Simulation summary

crystal; symmetry; theory; calculated band gap [eV]
SrFe₂O₄ (strontium iron oxide); P1̄, triclinic; r2SCAN+U; 1.9
Tl₂PbZrSe₄ (thallium lead zirconium selenide); C2/c, monoclinic; HSE06; 1.1